{"formula": "trigonal ordered Mo₀.₅W₀.₅N", "sg": "P3m1, No. 156", "case": "substitutional O on the N site (site 2 of 4), 1 in every 16 substituted", "xc": "r2SCAN+D3(BJ)-ATM", "substitutional energy [eV]": -0.2}